Simulation summary

r2SCAN+rVV10 run on Si(001) 2x1 (rest of the surface covered with Cl), reaction BCl3(g) → BCl2* + Cl* (dissociative adsorption) at the two atoms of one dimer (bare Si and bare Si), 2.36 nm² cell finished: change in the cell's outward dipole (at the transition state, from the surface before the step) = -0.13 e Å, Hirshfeld charge of the reacting B atom (at the transition state) = 0.11 e, Hirshfeld charge of the reacting Cl atom (at the transition state) = -0.07 e, change in the cell's outward dipole (with the products adsorbed, from the surface before the step) = 0.01 e Å
r2SCAN+rVV10 run on (2×1)-reconstructed Si₀.₅Ge₀.₅(100) surface with each dimer atom terminated by one fluorine atom, etch step (*Ge)(*Si)SiF2 + HF(g) → (*Ge)SiF3 + *SiH (HF breaking the Si-Si back bond; once the site has reacted with 1 F2), at the Si that starts bonded to F at 1.59, F at 1.59, Si at 2.34 and Ge at 2.38 Å, whose 2.34 Å bond breaks, 1.22 nm² cell (remark: one random arrangement of the alloy) finished: change in the cell's outward dipole (at the transition state, from the surface before the step) = 0.02 e Å, Hirshfeld charge of the reacting F atom (at the transition state) = -0.05 e, Hirshfeld charge of the reacting H atom (at the transition state) = 0.08 e, change in the cell's outward dipole (with the products adsorbed, from the surface before the step) = -0.01 e Å
r2SCAN+rVV10 run on SiO₂ (amorphous, OH surface density 4.1/nm²), etch step (*O)2SiF2 + HCl(g) + NH3(g) → (*O)SiClF2 + *OH + NH3(g) (HCl breaking the Si-O back bond, with NH3 as the proton's relay; once the site has reacted with 1 HF), at the Si that starts bonded to F at 1.57, F at 1.58, O at 1.60 and O at 1.61 Å, whose 1.61 Å bond breaks, 1.45 nm² cell (remark: one patch of a glass that a learned potential made; one site of one small amorphous model; the surface is metastable, as it has a lower form) finished: change in the cell's outward dipole (after the step, with any gaseous product gone, from the surface before the step) = -0.08 e Å
r2SCAN+rVV10 run on β-Si₃N₄(101̄0) with 4.5 × 10¹⁴ NH₂/cm² and 4.5 × 10¹⁴ NH/cm², etch step (*N)3Si(NH2) + HF(g) + HF(g) → (*N)2SiF(NH2) + *NH + HF(g) (HF breaking the Si-N back bond, with a second HF as the proton's relay), 1.32 nm² cell (remark: the saddle covers only a later part of the step) finished: change in the cell's outward dipole (at the transition state, from the surface before the step) = -0.29 e Å
r2SCAN+rVV10 run on Ge(111) surface with each topmost Ge atom bonded to one F atom, etch step (*Ge)3GeF + HF(g) → (*Ge)2GeF2 + *GeH (HF breaking the Ge-Ge back bond), 1.25 nm² cell finished: change in the cell's outward dipole (at the transition state, from the surface before the step) = 0.03 e Å, Hirshfeld charge of the reacting F atom (at the transition state) = -0.09 e, Hirshfeld charge of the reacting H atom (at the transition state) = 0.05 e, change in the cell's outward dipole (with the products adsorbed, from the surface before the step) = -0.05 e Å
r2SCAN+rVV10 run on hydroxylated monoclinic ZrO2(-111), with 2.3 terminal OH, 2.3 bridging OH and 2.3 H2O per nm², etch step *Zr + *OH + HCl(g) → *Zr-Cl + H2O(g) (HCl turning OH into H2O), 1.33 nm² cell finished: change in the cell's outward dipole (after the step, with any gaseous product gone, from the surface before the step) = -0.17 e Å
r2SCAN+rVV10 run on AlN(101̄0) with coadsorbed OH (one on each surface Al) and H (one on each surface N), etch step *Al + *OH + HCl(g) → *Al-Cl + H2O(g) (HCl turning OH into H2O), 0.93 nm² cell (remark: the surface is metastable, as it has a lower form) finished: change in the cell's outward dipole (after the step, with any gaseous product gone, from the surface before the step) = -0.17 e Å
r2SCAN+rVV10 run on Si(001)-2×1 with H termination, neutral Bi atom on Si's site, 2.36 nm² cell (remark: the dopant has lost some of that site's bonds) finished: change in the cell's outward dipole (with Bi in the top atomic layer, from the slab with Bi in the ninth atomic layer) = 0.12 e Å